Calculated properties

Task: estimate the r²SCAN+rVV10 with HSE06 band edges result for a PbF2(110)/cubic La2O3(110) heterostructure.
Answer: band offset VBM(PbF2) − VBM(La2O3) -0.531 eV and band offset CBM(PbF2) − CBM(La2O3) -0.0126 eV

Q: What does r²SCAN+rVV10 with HSE06 band edges give for a CaZrO3(001)/Sr2Nb2O7(010) heterostructure?
A: The band offset VBM(CaZrO3) − VBM(Sr2Nb2O7) is 0.504 eV and the band offset CBM(CaZrO3) − CBM(Sr2Nb2O7) is 2.08 eV.

Task: estimate the r²SCAN+rVV10 with HSE06 band edges result for Fm-3m NiO(100) on C2/m Ga2O3(100).
Answer: band offset VBM(NiO) − VBM(Ga2O3) 1.66 eV and band offset CBM(NiO) − CBM(Ga2O3) 2.12 eV

Q: What does r²SCAN+rVV10 with HSE06 band edges give for Fm-3m AgBr(100) on P21/c Ag2SiS3(001)?
A: The band offset VBM(AgBr) − VBM(Ag2SiS3) is 0.642 eV and the band offset CBM(AgBr) − CBM(Ag2SiS3) is 0.0786 eV.

Q: What does r²SCAN+rVV10 with HSE06 band edges give for a NaI(100)/Na2Te(111) heterostructure?
A: The band offset VBM(NaI) − VBM(Na2Te) is -1.06 eV and the band offset CBM(NaI) − CBM(Na2Te) is 0.686 eV.

Task: estimate the r²SCAN+rVV10 with HSE06 band edges result for a monoclinic BiVO4(010)/Gd2Ti2O7(100) heterostructure (remark: 4f levels left out).
Answer: band offset VBM(BiVO4) − VBM(Gd2Ti2O7) 1.47 eV and band offset CBM(BiVO4) − CBM(Gd2Ti2O7) 0.121 eV

Q: What does r²SCAN+rVV10 with HSE06 band edges give for a SrCl2(111)/Bi2Se3(0001) heterostructure?
A: The band offset VBM(SrCl2) − VBM(Bi2Se3) is -2.37 eV and the band offset CBM(SrCl2) − CBM(Bi2Se3) is 4.06 eV.

Q: What does r²SCAN+rVV10 with HSE06 band edges give for a LaOF(100)/SrTiO3(100) heterostructure, fit 2?
A: The band offset VBM(LaOF) − VBM(SrTiO3) is -0.150 eV and the band offset CBM(LaOF) − CBM(SrTiO3) is 2.91 eV.